* UWN4 in P4/mmm, (001) in-plane biaxial strain of +1.5%: DFT-PBEsol volume per atom 10.9 Å³ per atom
* Ba3P2O2S6 in P-3m1: DFT-PBEsol volume per atom 23.5 Å³ per atom